Simulation summary

Compound	Space group	Case	Functional	Remark	Net spin on all the C atoms [electrons]	Net spin on all the H atoms [electrons]	Net spin on all the P atoms [electrons]	Net spin on all the Si atoms [electrons]
4H-SiC	P6_3mc	silicon-site phosphorus complexed with hydrogen in an interstitial position, polytype: 4H, defect charge: +1, total spin: 1/2, Si site: hexagonal, approx. defect point group: C3v	DD-PBE0 on HSE06 geometries	this charge is never the stable one	0.35	0.04	0.39	0.22